- a shorted capacitor of wurtzite Zn0.67Mg0.33O (0001) between Ir-ended IrAl(001) electrodes, 8 cation planes thick, ordered alloy with zigzag chains of the rarer cation, CsCl-type IrAl strained to fit the film, abrupt single-domain model: RPBE on r²SCAN+rVV10 geometries (remark: not checked against measurements; the electrode is strained by up to 6.2%; a band edge is near the Fermi level in r2SCAN+rVV10, so carriers may spill into the film) E<sub>⊥</sub> in the film (normal to the film plane, negative if opposing P) 4.1 MV/cm
- (001)-oriented polar orthorhombic Hf<sub>0.5</sub>Zr<sub>0.5</sub>O<sub>2</sub> (space group Pca2_1) between short-circuited (110)-oriented molybdenum electrodes, 8 cation planes thick, ordered alloy, bcc Mo strained to fit the film, abrupt single-domain model, polarization counted from cubic fluorite, with 1/6 O added for each outermost cation at its top interface, polarized away from the top interface: RPBE on r²SCAN+rVV10 geometries (remark: not checked against measurements) E<sub>⊥</sub> in the film (normal to the film plane, negative if opposing P) 1.2 MV/cm
- a shorted capacitor of wurtzite Al0.67Sc0.33N (0001) between Ti-ended TiN(111) electrodes, 8 cation planes thick, ordered alloy with zigzag chains of the rarer cation, rock-salt TiN strained to fit the film, single domain, with Ga in place of all the outermost cations at its top interface, polarized away from the top interface: RPBE on r²SCAN+rVV10 geometries (remark: not checked against measurements; the electrode is strained by up to 5.6%; an interface reacted; carriers spilled into the film in r2SCAN+rVV10, so barriers and fields reflect a pinned band edge, not the interface) E<sub>⊥</sub> in the film (normal to the film plane, negative if opposing P) 14.0 MV/cm
- FE HfO<sub>2</sub>(001) (Pca2_1) between Si-terminated CoSi<sub>2</sub>(001) plates with no voltage across them, 8 cation planes thick, fluorite-type CoSi2 strained to fit the film, abrupt single-domain model, polarization counted from cubic fluorite: RPBE on r²SCAN+rVV10 geometries (remark: not checked against measurements; the electrode is strained by up to 5.6%) E<sub>⊥</sub> in the film (normal to the film plane, negative if opposing P) -0.1 MV/cm